Calculated properties

Calculations on La₂MgGa₃Al₄ in P4̄m2, #115 with DFT (r2SCAN) yield a Mg quadrupolar coupling constant CQ (absolute value) of 8.21 MHz and a highest Mg NQR frequency of 2.46 MHz. With DFT (r2SCAN), we obtain for ZrTi₂Rh₃ in P4/mmm, #123 a Ti quadrupolar coupling constant CQ (absolute value) of 6.16 MHz and a highest Ti NQR frequency of 1.32 MHz. Calculations on LaScSn₆ in P4/mmm, #123 with DFT (r2SCAN) yield a Sc quadrupolar coupling constant CQ (absolute value) of 3.49 MHz and a highest Sc NQR frequency of 0.748 MHz. With DFT (r2SCAN), we obtain for MoNiPd in Imm2 a Ni quadrupolar coupling constant CQ (absolute value) of 10.4 MHz, a highest Ni NQR frequency of 5.72 MHz, a principal EFG component Vzz at the Pd site of -4.56 ×10²¹ V/m², a quadrupole asymmetry parameter for palladium of 0.52, a Pd quadrupolar coupling constant CQ (absolute value) of 72.7 MHz and a highest Pd NQR frequency of 20.8 MHz.